Computed values

SrEu(CO3)2 [R-3, no. 148] was studied in DFT (r2SCAN) (remark: the magnetic order is undecided), where its maximum on-site magnetic moment equals 6.76 μB, its saturation magnetisation μ_0M_s equals 0.57 T and its energy of the lowest non-ferromagnetic order relative to the ferromagnetic state equals 0.0 meV per magnetic atom.

Within DFT (r2SCAN), CaNp2B6 [Cmmm] is found to have a crystallographic density D_x of 8.99 g/cm³, a cohesive energy E_c of 5.69 eV/atom and a DOS at E_F of 0.547 per eV per atom.

Within DFT (r2SCAN), PdCr2Se4 [Fd-3m] is found to have a formation energy of -0.6 eV/atom.

A (110) slab of L12 ZrIr3 was studied in DFT (r2SCAN), where its WF equals 4.4 eV.